Computed values

RPBE on r2SCAN geometries run on In on Ta's site in amorphous Ta75Si25, mean over sites (remark: not checked against measurements; a learned potential made the glass; only 2 sites gave a value; sites were chosen for an easy hop of the host's atom) finished: E_bind to an adjacent Ta vacancy (> 0 for attraction) = 0.35 eV
RPBE on r2SCAN geometries run on Pt_Ta substitutional defect in amorphous Ta50C25N25, average over sites (remark: not checked against measurements; a learned potential made the glass; some hops differ from the host atom's; sites were chosen for an easy hop of the host's atom) finished: E_bind to an adjacent Ta vacancy (> 0 for attraction) = -0.35 eV
PBEsol on r2SCAN geometries run on Pd_Ta substitutional defect in amorphous Ni50Ta50, average over sites (remark: not checked against measurements; a learned potential made the glass; only 2 sites gave a value; sites were chosen for an easy hop of the host's atom) finished: E_bind to an adjacent Ta vacancy (> 0 for attraction) = -0.22 eV, migration energy for exchange with a neighbouring Ta vacancy = 0.39 eV
DFT-r2SCAN run on B_Ta substitutional defect in amorphous Ta4N, average over sites (remark: not checked against measurements; a learned potential made the glass; some hops differ from the host atom's; sites were chosen for an easy hop of the host's atom) finished: E_bind to an adjacent Ta vacancy (> 0 for attraction) = -0.58 eV, ΔEa vs Ta self-diffusion, vacancy hop (barrier difference − binding) = 0.85 eV